Computed values

cubic ZrNF [F-43m, no. 216], -1% uniaxial strain along [001] / GGA-PBEsol / lowest zone-centre optic mode frequency (negative when imaginary) 263.7 1/cm / mean high-frequency relative permittivity 6.826